When an MFM capacitor at V = 0 (film: Pca21 Hf₀.₅Zr₀.₅O₂ (001), both electrodes: TiN (111) with Ti termination) (8 cation planes thick, ordered alloy, rock-salt TiN strained to fit the film, abrupt single-domain model, polarization counted from cubic fluorite, with Sc in place of all the outermost cations and 1/2 O removed for each outermost cation at its top interface) is calculated with LDA on r²SCAN+rVV10 geometries (remark: not checked against measurements), the energy difference between the two polarisation directions (upward minus downward) is -0.49 J/m².
When a wurtzite Al₀.₆₇Sc₀.₃₃N(0001) capacitor with short-circuited Pt(111) electrodes (8 cation planes thick, ordered alloy with zigzag chains of the rarer cation, fcc Pt strained to fit the film, abrupt single-domain model, with Ga in place of all the outermost cations at its top interface) is calculated with spin-polarized r²SCAN+rVV10 on geometries relaxed without spin (remark: not checked against measurements), the energy difference between the two polarisation directions (upward minus downward) is -0.61 J/m².
We ran RPBE on r²SCAN+rVV10 geometries on an MFM capacitor at V = 0 (film: Pca21 HfO₂ (001), both electrodes: TiN (111) with Ti termination) (8 cation planes thick, rock-salt TiN strained to fit the film, abrupt single-domain model, polarization counted from cubic fluorite, with 1/2 O removed and 1/2 N added for each outermost cation at its top interface) (remark: not checked against measurements) and found that its energy difference between the two polarisation directions (upward minus downward) is 0.04 J/m².
We ran spin-polarized r²SCAN+rVV10 on geometries relaxed without spin on an MFM capacitor at V = 0 (film: Pca21 Hf₀.₅Zr₀.₅O₂ (001), both electrodes: RuO₂ (100) with O termination) (8 cation planes thick, ordered alloy, rutile RuO2 strained to fit the film, abrupt single-domain model, polarization counted from cubic fluorite, with 1/2 O added and 1/2 H added for each outermost cation at its top interface) (remark: not checked against measurements; an energy is sensitive to spin) and found that its energy difference between the two polarisation directions (upward minus downward) is -0.85 J/m².